Calculated properties

compound & system & method & remark & result \\
\hline
bare, unpassivated (1̄11) surface of the monoclinic polymorph of ZrO₂ & C atom (bonded to 3 H and S) of intact adsorbed MeSH, adsorbed at a surface density of 0.75 × 10¹⁴ per cm² & r2SCAN on r2SCAN+rVV10 geometries & at best metastable, as a reacted form is lower & Bader atomic charge q(C) in the electronic ground state -0.07 e; C Bader charge (core-hole state, incl. hole charge) -1.12 e; core-hole-induced increase in the adsorbate's Bader electron count (overestimates CT) 0.17 \\
bare monoclinic HfO2(001) & C atom (bonded to 2 H and C, and to O of the surface) of intact adsorbed C2H4, coverage 0.95 per nm² & r2SCAN on r2SCAN+rVV10 geometries & the surface is metastable, as it has a lower form; a bond of the surface opens & Bader atomic charge q(C) in the electronic ground state 0.46 e; C Bader charge (core-hole state, incl. hole charge) -0.56 e; core-hole-induced increase in the adsorbate's Bader electron count (overestimates CT) 0.65 \\
bare Si₀.₅Ge₀.₅(100) in the p(2×2) buckled-dimer reconstruction & C atom (bonded to 2 C and N) of intact adsorbed aniline, adsorbed at a surface density of 0.82 × 10¹⁴ per cm² & r2SCAN on r2SCAN+rVV10 geometries & one random arrangement of the alloy & Bader atomic charge q(C) in the electronic ground state 0.10 e \\
bare anatase TiO2(101) & C atom (bonded to 3 H and In; one of 3 alike) of intact adsorbed InMe3, coverage 0.86 per nm² & r2SCAN on r2SCAN+rVV10 geometries & - & Bader atomic charge q(C) in the electronic ground state -0.43 e; C Bader charge (core-hole state, incl. hole charge) -1.24 e; core-hole-induced increase in the adsorbate's Bader electron count (overestimates CT) 0.13; range of initial-state C 1s core-level shifts among like atoms (max − min) 0.16 eV \\
hydroxylated hexagonal La2O3(0001), with 10.0 OH per nm² & C atom (bonded to 3 H and C; one of 2 alike) of intact adsorbed iPrOH, coverage 0.83 per nm² & r2SCAN on r2SCAN+rVV10 geometries & one of several forms of this termination; the surface is metastable, as it has a lower form & Bader atomic charge q(C) in the electronic ground state -0.04 e \\
clean Cu(100) & C atom (bonded to O and 2 C, and to Cu of the surface; one of 2 alike) of intact adsorbed acetylacetone (enol), adsorbed at a surface density of 0.99 × 10¹⁴ per cm² & r2SCAN on r2SCAN+rVV10 geometries & - & Bader atomic charge q(C) in the electronic ground state 0.35 e; C Bader charge (core-hole state, incl. hole charge) -0.61 e; core-hole-induced increase in the adsorbate's Bader electron count (overestimates CT) 0.94; range of initial-state C 1s core-level shifts among like atoms (max − min) 0.21 eV \\
4H-silicon carbide & Cl-B pair (Cl_C–B_C), 4H polytype, charge state +2, first C site: 4 Si neighbours at 1.88–1.90 Å, second C site: 4 Si neighbours at 1.89 Å & r2SCAN meta-GGA & - & Bader atomic charge at a single C site (distance to defect centre: 3.9 Å) -2.73 e; average Bader charge of 4 C atoms 4.1 Å from the defect center -2.73 e; Bader atomic charge at a single Si site (distance to defect centre: 4.5 Å) 2.74 e; average Bader charge of 2 C atoms 4.5 Å from the defect center -2.73 e \\
Ru(0001) with a quarter monolayer of atomic oxygen adsorbed at hcp hollows in a (2×2) arrangement & C atom (bonded to 3 H and C; 2.8 Å above the adsorbate-free surface's top heavy atom; one of 2 alike) of intact adsorbed Mo(NtBu)2(NMe2)2, adsorbed at a surface density of 0.57 × 10¹⁴ per cm² & r2SCAN on r2SCAN+rVV10 geometries & - & Bader atomic charge q(C) in the electronic ground state 0.01 e; C Bader charge (core-hole state, incl. hole charge) -1.11 e; core-hole-induced increase in the adsorbate's Bader electron count (overestimates CT) 0.60 \\
α-quartz SiO₂(0001) surface at a geminal hydroxyl coverage of 9.7 nm⁻² & C atom (in C2H6Al; bonded to 3 H and Al; one of 2 alike) of the adsorbed product of the step O-H* + AlMe3 → O-AlMe2* + CH4, adsorbed at a surface density of 0.70 × 10¹⁴ per cm² & r2SCAN on r2SCAN+rVV10 geometries & the product may have lower forms & Bader atomic charge q(C) in the electronic ground state -0.67 e; C Bader charge (core-hole state, incl. hole charge) -1.35 e; core-hole-induced increase in the adsorbate's Bader electron count (overestimates CT) 0.08; range of initial-state C 1s core-level shifts among like atoms (max − min) 0.07 eV \\
beta-gallium(III) oxide & S-C pair (S_O–C_O), charge 0, on the O site with 3 Ga at 1.84 to 1.94 Å, atom: C with 1 S at 1.78 Å and 3 Ga at 1.93 to 1.98 Å, part of the defect & r2SCAN meta-GGA & - & ground-state q_Bader(C) -1.11 e \\
bare, unpassivated (101̄0) AlN & C atom (bonded to 2 H and 2 C; one of 2 alike) of intact adsorbed Ru(EtCp)2, adsorbed at a surface density of 0.59 × 10¹⁴ per cm² & r2SCAN on r2SCAN+rVV10 geometries & partly dissociated, with a bond stretched by over 18% & Bader atomic charge q(C) in the electronic ground state 0.05 e; C Bader charge (core-hole state, incl. hole charge) -1.11 e; core-hole-induced increase in the adsorbate's Bader electron count (overestimates CT) 0.19; range of initial-state C 1s core-level shifts among like atoms (max − min) 0.15 eV \\
NH-terminated TiN(111) (1 ML of NH on the sites of the next N layer) & C atom (in C6H18N3Zr; bonded to 3 H and N; one of 6 alike) of the adsorbed product of the step N-H* + Zr(NMe2)4 → N-Zr(NMe2)3* + HNMe2, adsorbed at a surface density of 1.08 × 10¹⁴ per cm² & r2SCAN on r2SCAN+rVV10 geometries & an idealized termination; the product may have lower forms & Bader atomic charge q(C) in the electronic ground state 0.38 e; range of initial-state C 1s core-level shifts among like atoms (max − min) 0.39 eV \\